First-principles data

a-InGaZnO (In:Ga:Zn = 5:1:6) with one O atom replaced by N, EF = E_CBM, chemical potentials from ½N2 and ½O2, O site with Zn–O bonds of 1.99 and 2.12 Å and In–O bonds of 2.05 and 2.31 Å before substitution by HSE06 (relaxed in HSE06) (remark: a learned potential made the glass; not checked against measurements, and a related check on crystals missed; one site in one model) → energy of formation for charge state +1 5.59 eV, energy of formation for charge state 0 4.37 eV, energy of formation for charge state -1 4.35 eV
fluorine interstitial defect in a-In-Ga-O, In/Ga = 3/1, site of a twofold-coordinated fluoride anion at charge -1, F–Ga and F–In distances of 1.95 and 2.33 Å respectively, Fermi energy at the conduction band edge, with respect to ½F2 by HSE06 (remark: a learned potential made the glass; not checked against measurements; one site in one model) → energy of formation for charge state -1 -2.47 eV
O interstitial in amorphous In-Ga-Zn-O (In:Ga:Zn = 10:1:1), at a site where it rests at charge 0 as a peroxide ion, with O bonded to In at 2.12 Å, Ga at 2.15 Å, and O bonded to In at 2.17 Å, In at 2.18 Å, Fermi level at the conduction band minimum, against ½O2 by r2SCAN (remark: a learned potential made the glass; not checked against measurements, and a related check on crystals missed; one site in one model) → energy of formation for charge state 0 0.68 eV, energy of formation for charge state -2 -0.40 eV
Ni(CH2CHCH2) on Si-terminated NiSi2(111) by rev-vdW-DF2 (remark: this method missed its lab check) → ΔEf (vs. Ni(s), CH4(g), H2(g)) 1.64 eV
CH2CN adsorbed on CoSi(100) exposing both Co and Si atoms by rev-vdW-DF2 (remark: this method missed its lab check) → formation energy referenced to gas-phase CH4, NH3 and H2 2.81 eV
interstitial H near the interface of Hf0.5Zr0.5O2/SiO2 on Si(001), 1.6 Å into the amorphous SiO2 from interface 1, the upper (001) face of Si against SiO2, bonded to 1 Si at charge +1, bonded to 1 Si at charge -1, Fermi level at the VBM of Si, against H2 molecules by r2SCAN (remark: one site in one model; not converged with the cell's size; its depth differs with its charge; not checked against measurements) → formation energy for a defect charge of -1 1.40 eV
a-InGaZnO (In:Ga:Zn = 4:2:3) with one O atom replaced by F, O site, pre-defect bonds 1.89/1.92 Å to Ga and 2.29/2.30 Å to In, EF = EC, vs. ½F2 and ½O2 by r2SCAN (remark: a learned potential made the glass; not checked against measurements; one site in one model) → energy of formation for charge state +1 -1.02 eV
interstitial-type O defect near the boundary of non-crystalline HfO2 on non-crystalline InGaZn4O7, 1.2 Å from interface 1 on the amorphous HfO2 side, bonded to 2 O when charged +2 and to 2 Hf + 1 Zn when charged -2, EF at the valence-band top of amorphous InGaZn4O7, relative to molecular O2 by HISS (remark: one site in one model; the defect moves or rebonds away from this site; not checked against measurements) → formation energy for a defect charge of 0 0.36 eV, formation energy for a defect charge of -1 3.24 eV
Cl on O's site in amorphous In-Ga-Zn oxide (In:Ga:Zn = 1:2:1), at an O site originally bonded to Zn at 1.99 Å, In at 2.16 Å, Ga at 2.18 Å, In at 2.23 Å, Fermi level at the conduction band minimum, against ½Cl2 and ½O2 by HISS (remark: a learned potential made the glass; not checked against measurements; one site in one model; includes a lasting rearrangement of the glass) → energy of formation for charge state -1 1.88 eV
SiF3 adsorbed on Si-terminated MnP-type RhSi(011) (axes b < a < c) by optB88-vdW//rev-vdW-DF2 (remark: the same calculation in rev-vdW-DF2 missed its lab check) → formation energy referenced to gas-phase HF, SiH4 and H2 -4.98 eV
CCCHCCHO on Cu(111) by optB88-vdW//rev-vdW-DF2 (remark: the same calculation in rev-vdW-DF2 missed its lab check) → formation energy referenced to gas-phase CH4, H2O and H2 8.40 eV
F occupying the oxygen site in underdense a-InGaZnO4 (ρ = 5.24 g cm⁻³), averaged over 3 sites with the defect anion coordinated by 1 In and 1 Zn, EF at the CBM, referenced to ½F2 and ½O2 by HSE06 (remark: a learned potential made the glass; not checked against measurements; some of its traps are shallow in r2SCAN, and may ionise in a larger cell) → energy of formation for charge state -1 0.05 eV